## Mg3HgS4 [Pmn21], S on Hg's site, in the growth that favours it most
r2SCAN with HSE06 band edges results
formation energy with Fermi level in mid gap: 2.20 eV

## rhombohedral SbAsTeSe2 [No. 160], point defect Sn_{As}, growth conditions most conducive to defect formation
r2SCAN+rVV10 with HSE06 band edges results
formation energy with Fermi level in mid gap: 0.38 eV

## hexagonal CuCaSb [No. 194], point defect Li_{Ca}, growth conditions most conducive to defect formation
r2SCAN with HSE06 band edges results
formation energy with Fermi level in mid gap: -0.22 eV

## monoclinic GaCuOS [No. 14], point defect N_{S}, growth conditions most conducive to defect formation
r2SCAN with HSE06 band edges results
formation energy with Fermi level in mid gap: 2.30 eV

## monoclinic CdCu2GeSe2S2 [No. 5], point defect V_{S}, growth conditions most conducive to defect formation
r2SCAN with HSE06 band edges results
remark: further charges may be stable
formation energy with Fermi level in mid gap: 1.34 eV

## ZnBe3Se4 [P-43m], Zn on Se's site, in the growth that favours it most
r2SCAN with HSE06 band edges results
formation energy with Fermi level in mid gap: 3.31 eV

## trigonal Ge3TeSe2 [No. 156], point defect F_{Se}, 1c site (2/3, 1/3, 0.12), most favorable growth conditions for the defect
r2SCAN+rVV10 with HSE06 band edges results
remark: further charges may be stable
formation energy with Fermi level in mid gap: 1.32 eV

## tetragonal Y4Si2O7S3 [No. 141], point defect V_{O}, most favourable growth environment for this defect, position 32i, (x, y, z) = (0.12, 0.11, 0.04)
r2SCAN with HSE06 band edges results
remark: further charges may be stable
formation energy with Fermi level in mid gap: 1.16 eV

## monoclinic Zn3TeSe2 [No. 9], point defect Te_{Zn}, 4a position (0.03, 0.41, 0.02), optimal growth conditions for forming this defect
r2SCAN+rVV10 with HSE06 band edges results
formation energy with Fermi level in mid gap: 2.44 eV

## monoclinic Zn3TeS2 [No. 9], point defect Te_{i}, growth conditions most conducive to defect formation
r2SCAN with HSE06 band edges results
formation energy with Fermi level in mid gap: 3.22 eV

## monoclinic InSbO4 (indium antimonate) [No. 14], point defect Sb_{In}, growth conditions most conducive to defect formation
r2SCAN with HSE06 band edges results
remark: further charges may be stable
formation energy with Fermi level in mid gap: -2.07 eV

## LaZn3As3 [Pnma], As vacancy, site 4c at 0.14 0.25 0.57, in the growth that favours it most
r2SCAN with HSE06 band edges results
remark: further charges may be stable
formation energy with Fermi level in mid gap: 1.41 eV